First-principles data

hybrid DFT (HSE06) gives the (V_Hf + W_Hf) complex in m-HfO₂ (remark: W_Hf–v_Hf(-4) may not be converged; W_Hf–v_Hf can rearrange into a lower defect; shallow levels aren't counted) a most negative thermodynamically stable charge state of -4 e.

r2SCAN with HSE06 band edges predicts that Ag vacancy in Ag2CuAsS4 (space group I-4) (site 2c at 0 0.5 0.25) has a transition level ε(0/-) measured from the VBM of 0.10 eV and a transition level ε(0/-) measured down from the CBM of 1.24 eV.

r2SCAN+U predicts that a (100)-oriented surface of K₂PbNi(NO₂)₆ (space group Fm3̄, no. 202) (terminated by 2 O over half a layer of K and N, from the bulk band edges) has an ionisation energy of 5.69 eV.

r2SCAN with HSE06 band edges gives Ni_Ti in antiferrodistortive SrTiO₃ (remark: further charges may be stable; By its imaginary polar vibration the perfect crystal would distort at 0 K, and these numbers are for the undistorted form) a number of unpaired electrons in the 0 charge state of 0.00 and a number of unpaired electrons in the -2 charge state of 2.

DFT (r2SCAN) gives a dilute solid solution of silicon in CrNb₄S₈ (space group P6₃/mmc, no. 194) (remark: it replaces Cr) a ΔH_soln (at solute saturation) of 0.99 eV and a solute relaxation volume of -1.0 Å³ per solute atom.

hybrid DFT (HSE06) gives the (201) surface of BaZrF6 (space group Cmme) (ending in 4 F over 2 F, from the bulk band edges) an electron affinity (EA) of 1.39 eV.

r2SCAN+U predicts that a (010)-oriented surface of CsVF₄ (space group P2/c, no. 13) (terminated by Cs over Cs and 4 F) has a half the trace of the surface stress tensor (tensile positive) of -0.6 N/m.

DFT (r2SCAN) gives a (100)-oriented surface of Hf₂NbSb (space group P4/mmm, no. 123) (terminated by half a layer of NbSb over 2 Hf) a half the trace of the surface stress tensor (tensile positive) of 1.5 N/m.

DFT (r2SCAN) predicts that a (110)-oriented surface of Sc₈As₄S₃ (space group C2/m, no. 12) (terminated by Sc (out of 4 Sc) over As₂S) has a work function of 2.54 eV.

hybrid DFT (HSE06) gives Se on Sb's site in Ca5Al2Sb6 (space group Pbam) (site 4h at 0.16 0.09 0.5) (remark: further charges may be stable) a transition level ε(+/0) measured from the VBM of 0.56 eV and a transition level ε(+/0) measured down from the CBM of 0.07 eV.

r2SCAN with HSE06 band edges gives F on O's site in dolomite CaMg(CO3)2 (space group R-3) (in the growth that favours it most) a defect formation energy ΔHD,q (q = +1, EF = EV) of -1.14 eV, a defect formation energy ΔHD,q (q = 0, EF = EV) of 2.71 eV and a defect formation energy ΔHD,q (q = -1, EF = EV) of 7.04 eV.

DFT (r2SCAN) predicts that a (110)-oriented surface of Li₅La₅Si₄N₁₂ (space group P4̄b2, no. 117) (terminated by half a layer of La₄N₄ over N) has an energy of filled surface states above the top of the valence band of 0.17 eV, a lowest empty surface level below the bottom of the conduction band of 0.54 eV and a half the trace of the surface stress tensor (tensile positive) of 1.5 N/m.

r2SCAN with HSE06 band edges predicts that Oᵢ in CsNaTiO₃ (space group Cmcm, no. 63) has a transition level ε(+/0) measured from the VBM of 1.01 eV, a transition level ε(+/0) measured down from the CBM of 4.15 eV, a transition level ε(0/-) measured from the VBM of 2.89 eV, a transition level ε(0/-) measured down from the CBM of 2.27 eV, a transition level ε(-/2-) measured from the VBM of 3.38 eV and a transition level ε(-/2-) measured down from the CBM of 1.78 eV.

r2SCAN with HSE06 band edges predicts that S_F in L-Mg₂NF (remark: further charges may be stable) has a transition level ε(0/-) measured from the VBM of 1.41 eV and a transition level ε(0/-) measured down from the CBM of 2.19 eV.

hybrid DFT (HSE06) gives a (100)-oriented surface of SeS₂ (space group P1, no. 1) (terminated by S over S and S, from the bulk band edges) an ionisation energy of 6.20 eV.

r2SCAN+U gives a (110)-oriented surface of MgAlCrO₄ spinel (space group Imma, no. 74) (terminated by half a layer of Mg over AlCrO₄, from the bulk band edges) an ionisation energy of 5.40 eV.